Compound & Symmetry & Case & Method & Remark & Result \\
\hline
ordered Ga₀.₇₅Al₀.₂₅P₀.₂₅Sb₀.₇₅ & Cm & biaxial ε∥ = -1%, (010) plane & r2SCAN+D4 & - & strain energy per atom 2.238 meV/atom; average in-plane normal stress (+ tensile, − compressive) -1.378 GPa \\
ZrSe & P-6m2 & cell parameters taken from ZrTe & PBEsol & - & minimum optical phonon frequency ω_min at the Γ point (imaginary modes negative) 132.5 1/cm \\
SrLa2S2F4 & I4/mmm & - & BLYP & - & formation enthalpy -3.5 eV/atom \\
VRu2Si & Fm-3m & at 7.5 GPa & OFR2 & not the ground state & electronic density of states near the Fermi level (within about 0.2 eV) 0.581 states/eV per atom; mean carrier speed at the Fermi energy 2.122 10⁵ m/s; spin polarization around the Fermi energy 93.11 %; maximum spin magnetic moment on a single atom 0.938 μ_B \\
Lu2PtAl3 & R-3m & - & r2SCAN & - & cell volume per atom 18 Å³/atom \\
PtSSe & P3m1 & - & rVV10 & - & cell volume per atom 20 Å³/atom \\
Ge2MgS2Te & P3m1 & - & HSE06 & - & formation enthalpy -0.5 eV/atom \\
Mg2PdH4 & I4/mmm & - & LAK & - & formation enthalpy -0.2 eV/atom \\